Pd₃MgSr₂As₄ (P-4m2, tetragonal); r2SCAN; ⟨V_Bader⟩(Sr) 18.7 Å³; ⟨V_Bader⟩(Mg) 6.4 Å³; ⟨V_Bader⟩(Pd) 21.2 Å³; ⟨V_Bader⟩(As) 24.7 Å³
ordered Cu₄Se₀.₅S₂.₅ (F-43m, cubic); r2SCAN; calculated bandgap 0.00 eV
Np₂U₃CeS₆ (C2/m, monoclinic); r2SCAN; net magnetic moment μ 0.10 μB/atom
AlGaMnSe₄ (I-4, tetragonal); r²SCAN+rVV10; conduction-band effective mass parallel to the ab plane 1.8 m_0; c-axis electron effective mass 0.95 m_0
GaFe₄Ta (F-43m, cubic); r2SCAN; elastic constant C11 257 GPa; elastic constant C12 110 GPa; elastic constant C44 108 GPa
Rb3MnCl5 (I4/mcm); r²SCAN+U+rVV10 shifted to the HSE06 gap; energy at which direct absorption first reaches 1 per micrometre 5.74 eV; calculated blueshift of the absorption onset from the bandgap 0.05 eV; energy at which direct absorption first reaches 10 per micrometre 6.74 eV; α_direct at λ = 589 nm 0.00 per μm; ideal solar cell efficiency for a 0.5 μm thick absorber with direct absorption only 0.0 %
TiNpI₆ (P-31m, trigonal); r²SCAN+U+rVV10 shifted to the HSE06 gap; calculated blueshift of the absorption onset from the bandgap 0.28 eV; energy at which direct absorption first reaches 10 per micrometre 2.26 eV; α_direct at λ = 589 nm 0.00 per μm; ideal solar cell efficiency for a 0.5 μm thick absorber with direct absorption only 15.3 %
Os₃ZrBa₄O₁₂ (R-3m, rhombohedral); r2SCAN; m*_DOS (electrons) 11 m_0; effective conduction band density of states (300 K) 9.6e+20 per cm³; energy distance to the next-lowest conduction band with the same spin orientation 0.00 eV; valence-band hole effective mass 4.3 m_0; DOS effective mass m*_DOS (holes) 6.8 m_0; valence band effective density of states N_v at 300 K 4.5e+20 per cm³
SnAg₂Mg (P4/mmm, tetragonal); r2SCAN; V_zz at the Sn nucleus -12.4 ×10²¹ V/m²; η_Q(Sn) 0.00
Hf3Ti2In4 (C2/m); r2SCAN; Ti-site μ_spin magnitude (incl. SOC) 0.96 μ_B
AuMg₃Ba₄ (P4/mmm, tetragonal); r2SCAN; intraband plasma frequency 3.74 eV; root-mean-square Fermi velocity 4.71 ×10⁵ m/s; figure of merit ρ_0λ 17.5 ×10⁻¹⁶ Ω m²; ω_p,min 3.55 eV; ħω_p (max) 3.83 eV; product of resistivity and electron mean free path along the most favourable axis 16.4 ×10⁻¹⁶ Ω m²
Y8CP3Te4 (R-3m); r²SCAN+rVV10; DOS at the Fermi level 0.35 per eV per atom